Calculated properties

When hexagonal ScAl2P3 (space group P-6m2) is calculated with MS2, the density of states within about 0.2 eV of the Fermi level is 0.145 states/eV per atom.
We ran DFT-PBE on bcc La and found that its density of states within about 0.2 eV of the Fermi level is 2.956 states/eV per atom and its mean Fermi velocity is 2.811 10⁵ m/s.
We ran DFT-PBE on hexagonal Co5Cu3 (space group P-6m2) (-1.2% (0001) biaxial strain) and found that its density of states within about 0.2 eV of the Fermi level is 0.810 states/eV per atom, its spin polarisation near the Fermi level is -60.11 %, its largest spin moment on one atom is 1.713 μB, its energy relative to the unstrained cell is 4.512 meV/atom and its mean in-plane stress, positive in tension is -4.973 GPa.
When monoclinic Ni2GeSi (space group P21) is calculated with DFT-r2SCAN, the density of states within about 0.2 eV of the Fermi level is 0.358 states/eV per atom.
We ran DFT-PBEsol on tetragonal KLaRu2O6 (space group P4/mmm) and found that its density of states within about 0.2 eV of the Fermi level is 0.732 states/eV per atom, its spin polarisation near the Fermi level is 13.86 % and its largest spin moment on one atom is 0.302 μB.
We ran DFT-PBE on hcp Cu and found that its density of states within about 0.2 eV of the Fermi level is 0.333 states/eV per atom.
We ran vdW-DF-C09 on trigonal CuGeSb2Te5 (space group P3m1) (-0.5% axial strain in the [1-100] direction) and found that its density of states within about 0.2 eV of the Fermi level is 0.454 states/eV per atom.
We ran DFT-PBEsol on cubic AuO2 (space group Fm-3m) and found that its density of states within about 0.2 eV of the Fermi level is 0.822 states/eV per atom and its mean Fermi velocity is 3.280 10⁵ m/s.
We ran DFT-PBEsol on cubic GdMn2 (space group F-43m) (remark: not the ground state) and found that its density of states within about 0.2 eV of the Fermi level is 1.552 states/eV per atom, its spin polarisation near the Fermi level is 2.21 % and its largest spin moment on one atom is 6.874 μB.
We ran DFT-PBEsol on alpha-MoB2 (+1.5% shear, axes [0001] and [11-20]) and found that its density of states within about 0.2 eV of the Fermi level is 0.483 states/eV per atom, its mean Fermi velocity is 6.516 10⁵ m/s, its energy relative to the unstrained cell is 0.944 meV/atom and its shear stress is 2.391 GPa.
We ran AM05 on Fe4Co3Pt (space group P4/mmm) and found that its density of states within about 0.2 eV of the Fermi level is 0.720 states/eV per atom, its spin polarisation near the Fermi level is -54.67 % and its largest spin moment on one atom is 2.773 μB.
When cubic CdTe (space group Fm-3m) (in the unit cell of MnTe) is calculated with DFT-PBE, the density of states within about 0.2 eV of the Fermi level is 0.391 states/eV per atom and the mean Fermi velocity is 6.598 10⁵ m/s.
We ran revTPSS on tetragonal TaO2 (space group I41/amd) and found that its density of states within about 0.2 eV of the Fermi level is 0.224 states/eV per atom.
We ran revTPSS on hexagonal Cr3Fe3Sn2 (space group P-6m2) and found that its density of states within about 0.2 eV of the Fermi level is 0.656 states/eV per atom, its spin polarisation near the Fermi level is 27.25 % and its largest spin moment on one atom is 2.171 μB.
When monoclinic Ru5Cu2Al3 (space group P2/m) (at 5 gigapascals) is calculated with DFT-PBEsol, the density of states within about 0.2 eV of the Fermi level is 1.010 states/eV per atom.
We ran DFT-PBEsol on tetragonal Hf2CN (space group P4/mmm) and found that its density of states within about 0.2 eV of the Fermi level is 0.216 states/eV per atom and its mean Fermi velocity is 9.057 10⁵ m/s.
We ran DFT-PBEsol on rutile-type WO2 and found that its density of states within about 0.2 eV of the Fermi level is 0.300 states/eV per atom.
We ran DFT-PBEsol on monoclinic MoRuSe2Te2 (space group P2/m) and found that its density of states within about 0.2 eV of the Fermi level is 0.470 states/eV per atom.
When trigonal SrGeCO (space group P3m1) (in the unit cell of SrSnCO) is calculated with DFT-PBEsol (remark: doubtful), the density of states within about 0.2 eV of the Fermi level is 0.056 states/eV per atom.
We ran DFT-PBEsol on trigonal RuIr (space group P-3m1) and found that its density of states within about 0.2 eV of the Fermi level is 0.872 states/eV per atom and its mean Fermi velocity is 5.226 10⁵ m/s.
We ran LAK on hexagonal NiSe (space group P63/mmc) and found that its density of states within about 0.2 eV of the Fermi level is 0.585 states/eV per atom.
When rhombohedral Cr3MnSi4 (space group R3) (+0.8% (0001) biaxial strain) is calculated with DFT (LDA), the density of states within about 0.2 eV of the Fermi level is 1.095 states/eV per atom, the spin polarisation near the Fermi level is 4.80 %, the energy relative to the unstrained cell is 1.777 meV/atom and the mean in-plane stress, positive in tension is 3.510 GPa.
When rhombohedral BaAu4Bi2 (space group R-3m) (-2% (0001) biaxial strain) is calculated with DFT-PBE, the density of states within about 0.2 eV of the Fermi level is 0.365 states/eV per atom, the energy relative to the unstrained cell is 5.203 meV/atom and the mean in-plane stress, positive in tension is -1.328 GPa.
When hexagonal CuMg4As3 (space group P-6m2) (at 2 gigapascals) is calculated with DFT-r2SCAN, the density of states within about 0.2 eV of the Fermi level is 0.099 states/eV per atom.